First-principles data

formula, symmetry, method, average QTAIM atomic volume of Fe [Å³], average QTAIM atomic volume of Ni [Å³], average QTAIM atomic volume of Au [Å³]
AuNi2Fe, Pmmm, r²SCAN, 10.5, 11.4, 17.7